Simulation summary

PBEsol run on Ta [Im-3m], 1/2⟨111⟩ edge dislocation, Burgers vector 1/2⟨111⟩, line along ⟨112⟩, glide plane (110), dipole array with cores 25 Å apart (remark: not checked against measurements) finished: minimum relative change in atomic Voronoi volume at the dislocation core, relative to bulk = -3.7 %, max[(V_Voronoi − V_bulk)/V_bulk] over core atoms = 11.0 %, dislocation core width of the edge component, 25–75% disregistry = 7.2 Å